BaMgPt2Zn [I-4m2] by HSE06 => B$_{0}$ 74 GPa
CaRhP [#194] by PBEsol => B$_{0}$ 98 GPa
SrPbV$_{2}$O$_{8}$ [#147] by PET-OMat-S (machine-learned potential) => B$_{0}$ 55 GPa
YRhTe [#216] by PBEsol => B$_{0}$ 111 GPa
SrAg$_{2}$SiS$_{3}$Se [#1] by PET-OMAD-S (machine-learned potential) => B$_{0}$ 48 GPa
Lu$_{2}$PtPd [#225] by PBEsol => B$_{0}$ 125 GPa
Cu$_{2}$STe [#122] by PET-MAD-S 1.6 (machine-learned potential) => B$_{0}$ 78 GPa
SrCa2Te3 [P-3m1] by MACE-MPA-0+D3(BJ) (machine-learned potential) => B$_{0}$ 38 GPa
Lu$_{2}$SSe$_{2}$ [#71] by LDA => B$_{0}$ 54 GPa
Ru$_{2}$Ni [#189] by PBEsol => B$_{0}$ 307 GPa
ZrGeO$_{4}$ [#65] by rigid-ion Morse (force field) => B$_{0}$ 275 GPa; vs measured: ZrGeO4 (I41/a): bulk modulus = 238 GPa
AuPO$_{4}$ [#82] by MACE-MPA-0 (machine-learned potential) => B$_{0}$ 51 GPa
SnZn$_{4}$Te$_{2}$Se$_{3}$ [#8] by PBEsol => B$_{0}$ 44 GPa
HfO2 [P42/nmc], at 2.5 GPa by PET-OMAD-S (machine-learned potential) => B$_{0}$ 196 GPa; vs measured: HfO2 (PbCl2 type, Pnma) at ambient pressure: bulk modulus = 340 GPa
AlGaV$_{2}$O$_{8}$ [#8] by HSE12 => B$_{0}$ 157 GPa
PbSi5C4Ge2 [P3m1] by SevenNet-0 (machine-learned potential) (remark: doubtful: it relaxed to a cell whose proportions differ from the given one's by over 8%) => B$_{0}$ 85 GPa
NbMnRuIr [F-43m] by HSE06 => B$_{0}$ 242 GPa
Hf4AlC2As [P-6m2] by MACE-MPA-0 (machine-learned potential) => B$_{0}$ 147 GPa
Ta$_{2}$NiPdAl$_{2}$ [#12] by PBEsol => B$_{0}$ 202 GPa
Ni2CuAl3 [Cmmm] by PBEsol => B$_{0}$ 160 GPa
Ag$_{5}$Pb [#155] by SevenNet-0 (machine-learned potential) => B$_{0}$ 70 GPa
CrZrAs$_{2}$ [#164] by SevenNet-0 (machine-learned potential) => B$_{0}$ 117 GPa
Cd$_{8}$S$_{2}$Te$_{3}$Se$_{3}$ [#1] by SevenNet-l3i5 (machine-learned potential) => B$_{0}$ 42 GPa
Sc$_{3}$GaN [#221] by r²SCAN => B$_{0}$ 119 GPa
FeNi$_{5}$ [#187] by PBEsol => B$_{0}$ 218 GPa
Tl$_{2}$SiCl$_{6}$ [#225] by WC => B$_{0}$ 21 GPa
TiCu [Pmma] by PET-OMat-S (machine-learned potential) (remark: doubtful: it relaxed to a cell whose proportions differ from the given one's by over 8%) => B$_{0}$ 122 GPa
Ir$_{2}$InPb [#123] by HSE06 => B$_{0}$ 176 GPa
Cs$_{5}$Rb$_{3}$Te$_{4}$ [#6] by PBEsol => B$_{0}$ 11 GPa
Y$_{2}$CuAl$_{3}$ [#156] by PBEsol => B$_{0}$ 79 GPa
Sc$_{2}$MoB$_{6}$ [#191] by PBEsol => B$_{0}$ 242 GPa
BeZnGe$_{2}$Sb$_{4}$ [#82] by SevenNet-l3i5 (machine-learned potential) => B$_{0}$ 39 GPa